DFT results

LAK on r2SCAN geometries predicts that a Zn atom (bonded to 5 O; 2.95 Å from the defect) at an O vacancy holding one H (charge +1; as H on metal; the missing O was bonded to 2 Ga and 1 Zn; nearest metals Ga at 1.8 Å, Zn at 2.1 Å, Ga at 2.3 Å, Zn at 2.9 Å and In at 3.2 Å) in amorphous In-Ga-Zn-O (In:Ga:Zn = 2:1:2) (remark: such values missed their lab check; a learned potential made the glass) has a ⁶⁷Zn quadrupolar coupling constant C_Q of -18.8 MHz.